| Crystal | Symmetry | System | Method | Remark | Surface energy [J/m²] |
|---|---|---|---|---|---|
| intermetallic TiNb (110) | No. 139 | thickness t = 8.2 Å | HSE06 hybrid DFT | doubtful: it includes the strain energy of another functional's geometry | 1.95 |